1. Ag16Hg7RuSi8O32 (space group P1): r²SCAN crystal density 7.30 g/cm3, energy relative to competing phases 111 meV atom⁻¹, crystal binding energy relative to isolated atoms 4.10 eV per atom, DOS at the Fermi level 0.05 per eV per atom
2. Hf5Si4 (space group #92), (111)-oriented surface: r²SCAN surface energy σ 2.17 J m⁻²
3. Bi2ZrO5 (space group Pnma), Pb on Bi's site: derived from HSE06, and from the study of a defect (r2SCAN, against HSE06's band edges) distance from the dopant's acceptor transition level to the nearer of the VBM and CBM 0.38 eV
4. G-phase Zr6Ni16Si7: r²SCAN bulk elastic modulus 205 GPa